First-principles data

At the GGA-PBE level, a neutral lithium interstitial in CuAu-I ordered In₀.₅Ga₀.₅As (P-4m2) (32-atom cell, from the pure elements) (remark: doubtful: it includes the strain energy of another functional's geometry) shows a formation energy E_f of 0.10 eV.